r²SCAN+rVV10 run on dimer-reconstructed Si(100)-(2×1) surface with each dimer atom capped by one I, etch step (*Si)2(*SiI)SiI → the surface without it + SiI2(g) (SiI2 leaving, with its neighbour's I), 1.18 nm² cell (remark: this method missed its lab check on desorption; a ligand bridges two atoms, which the equation doesn't show; for the first to leave a perfect terrace; includes the strain of a crowded layer; the product is barely a minimum) finished: desorption energy of the gaseous product = 0.76 eV
r²SCAN+rVV10 run on bare diamond(100), with symmetric dimers (2×1), surface C atom (bonded to 3 C, and to O of the adsorbate; 0.1 Å above the adsorbate-free surface's top heavy atom) beside intact adsorbed acetic acid, coverage 0.99 per nm² (remark: a lower magnetic state wasn't used; at best metastable, as a reacted form is lower) finished: shortest bond length C-C = 1.53 Å, longest bond length C-C = 1.56 Å, bond length C-O (to the adsorbate) = 1.43 Å
binary-encounter-Bethe (BEB) theory on G0W0 levels//ωB97X-D3(BJ) run on gaseous Rh(acac)(cod), name: (acetylacetonato)(1,5-cyclooctadiene)rhodium (remark: not checked against measurements) finished: electron-impact ionization rate coefficient (Maxwellian electrons, kT = 2 eV) = 2.2e-15 m³/s, electron-impact ionization rate coefficient (Maxwellian electrons, kT = 3 eV) = 1.3e-14 m³/s, electron-impact ionization rate coefficient (Maxwellian electrons, kT = 5 eV) = 7.3e-14 m³/s, electron-impact ionization rate coefficient (Maxwellian electrons, kT = 10 eV) = 3.4e-13 m³/s
rev-vdW-DF2 run on elementary step Si₃H₈* → SiH₃SiH₂SiH₂* + H* on CoSi₂(111) (Si termination) with PF₃ pre-adsorbed at 1.8 per nm², 1.12 nm² cell (remark: this method missed its lab check on clean surfaces' barriers) finished: activation barrier from the adsorbed reactant = 0.53 eV, reverse activation barrier from the separately adsorbed products = 1.32 eV, energy of the transition state relative to the gas-phase reactant = -0.08 eV
RPBE + transition-state theory with r²SCAN vibrations run on MoSi2 (I4/mmm), 0.2 at.% excess Mo (remark: the same calculation in r2SCAN missed its lab check on diffusion in compounds; may not be converged with the cell's size; a lower path may exist) finished: Arrhenius activation energy at 300 °C of the net-transport (not tracer) diffusivity of Mo (in the basal plane) = 1.18 eV, log10 of the net-transport (not tracer) diffusivity of Mo in cm²/s at 100 °C (in the basal plane) = -20.8, log10 of the net-transport (not tracer) diffusivity of Mo in cm²/s at 300 °C (in the basal plane) = -15.2, log10 of the net-transport (not tracer) diffusivity of Mo in cm²/s at 400 °C (in the basal plane) = -13.7
LAK on r²SCAN geometries run on a-In-Zn-O (cation ratio In:Zn = 1:2), O atom (bonded to 2 In and 2 Zn; 3.28 Å from the defect) at an O vacancy holding one H (charge -1; as H on metal; the missing O was bonded to 2 In and 2 Zn; nearest metals In at 1.9 Å, Zn at 2.1 Å, Zn at 2.1 Å, In at 2.2 Å and Zn at 3.5 Å) (remark: such values missed their lab check; a learned potential made the glass; it may ionize in a larger cell; metals trap two of the electrons, and in HSE06 such forms are almost never as stable as charge +1; the sign means little, as η is near 1) finished: quadrupole coupling C_Q of ¹⁷O = 2.27 MHz
r²SCAN ΔSCF run on 4H-SiC (P63mc), B on C's site next to P on C's site, 4H polytype, charge 0, on the C site with 4 Si at 1.89 Å and the C site with 4 Si at 1.88 to 1.90 Å, atom: P with 4 Si at 2.14 to 2.15 Å, part of the defect (remark: such values missed their lab check, which had only other elements) finished: core-level P 2p binding-energy shift (relative to P on Si's site at charge +1) = -3.57 eV, initial-state part of the P 2p shift (relative to P on Si's site at charge +1) = -3.48 eV, final-state (screening) part of the P 2p shift (relative to P on Si's site at charge +1) = -0.09 eV
r²SCAN run on RhAl (CsCl prototype), Σ3 (112)[11̄0] symmetric tilt grain boundary, Nb on Rh site, one solute atom per 0.87 nm² (remark: not checked against measurements) finished: segregation energy from a substitutional site in bulk RhAl (negative if bound) (most stable site) = -0.96 eV